PW91 run on rutile-type F₂Ni finished: magnetization M = 0.00 μ_B/atom
DFT-PBEsol run on Fe₃Mn₂Ni₇ in Fmmm, -1% biaxial strain in the (001) plane finished: magnetization M = 1.44 μ_B/atom